Calculated properties

Compound, Space group, Case, Theory, Remark, Result
LaYBC2, I4mm, "(100) surface plane, 9.4 Å thin film", r2SCAN meta-GGA, doubtful: the cell's symmetry or starting geometry may have kept it from a lower structure, work function φ 3.67 eV
Hf2TiS5Se, -, atomically thin sheet, HSE06 hybrid DFT, -, CBM depth below vacuum 5.22 eV
LaScB2O6, R-3, "Sr incorporated on the La sublattice, 1 out of 4", r2SCAN meta-GGA, -, lattice parameter along the a axis 4.987 Å; c-axis lattice parameter 16.57 Å; mean distance between the dopant and its 6 nearest neighbours 2.534 Å; ΔV/V (per-atom volumes) 0.665 %
ZrNiGe half-Heusler, -, "(110) surface plane, 6.2 Å thin film", vdW-DF, -, calculated E_gap 0.00 eV
Y2Sc2CSb2, I4/mmm, -, r2SCAN meta-GGA, -, V/N 22.6 Å³ per atom
Hf2ZnC, R-3m, "(11-20) surface plane, 9.7 Å thin film", r2SCAN meta-GGA, -, mean NN distance 2.351 Å; z_max − z_min of the slab's atomic positions 8.114 Å; shortest interatomic distance d_min 2.109 Å
Pb3Sn2S3Se2, I4mm, "(110) surface plane, 11.8 Å thin film", DFT (PBEsol), -, surface energy γ 0.20 J/m^2
GaSeF, Pnnm, "atomically thin sheet, 1-layer slab", r2SCAN+D3(BJ), -, CBM depth below vacuum 4.27 eV
MgSc2Co, P4/mmm, "(110) surface plane, 4.4 Å thin film", HSE06 hybrid DFT, doubtful: it includes the strain energy of another functional's geometry, surface energy γ 1.36 J/m^2
TiMoCoAl, F-43m, -, r2SCAN meta-GGA, doubtful, bulk modulus 167 GPa
ordered Cd0.25Zn0.75S0.5Te0.5, Pm, "neutral Cd self-interstitial, vs. pure elements, 32 atoms/cell", r2SCAN meta-GGA, -, defect formation energy 2.47 eV
Dy2Pd2Cd, P4/mbm, "(100) surface plane, 3.8 Å thin film", DFT (PBEsol), -, mean NN distance 2.719 Å; z_max − z_min of the slab's atomic positions 2.678 Å; shortest interatomic distance d_min 2.686 Å
Au3Zn13, Amm2, "neutral interstitial N, periodic cell with 32 atoms", HSEsol, -, average DOS within approximately ±0.4 eV of the Fermi level 0.219 states/eV per atom
ordered LaTa0.5Nb0.5O4, C2, "As incorporated on the O sublattice (site 1 of 4), 1 out of 16", GW (G0W0 from r2SCAN), -, calculated electronic gap between occupied and empty levels 1.747 eV
Ti2Mo6Al, C2/m, "(110) surface plane, 8.3 Å thin film", DFT (PBEsol), -, average DOS within approximately ±0.2 eV of the Fermi level 1.015 states/eV per atom
Mg3Hf2ZrNi3, Amm2, -, SevenNet-0 (machine-learned potential), -, V/N 17.2 Å³ per atom